Task: estimate the DD-PBE0 on HSE06 geometries result for the F_i-Mg_In complex in bixbyite indium oxide (Ia-3) (charge -1, spin 1/2, on the In site with 6 O at a mean 2.18 Å, about C1 symmetry, nucleus: In with 5 O at 2.12 to 2.20 Å and 1 F at 2.13 Å, 3.11 Å from the atom with the most spin) (remark: a lower, rearranged state exists).
Answer: CQ(¹¹⁵In) 230 MHz and Voronoi atomic spin population ρ -0.002 electrons